## amorphous In-Ga-Zn oxide (In:Ga:Zn = 2:1:1), O atom (bonded to 2 In and 1 Zn; 3.74 Å from the defect) at interstitial H (charge +1; as a hydroxyl; nearest metals Zn at 2.3 Å, In at 2.6 Å, In at 2.7 Å, In at 2.9 Å and In at 2.9 Å)
HSE06 on r2SCAN geometries results
remark: such values missed their lab check; a learned potential made the glass
¹⁷O quadrupole coupling constant (C_Q): 4.61 MHz

## OH precursor or reactant on a fluorinated hexagonal wurtzite ZnO(10-10) surface with 11.9 fluorine atoms per nm², undissociated, 0.75 molecules/nm²
RPBE-D3//r2SCAN+rVV10 results
remark: not checked against measurements; the gap nearly closes, so it's sensitive to the cell and method; the surface is metastable, as it has a lower form; a bond of the surface opens
electronic adsorption energy ΔE_ads, exothermic negative: -1.46 eV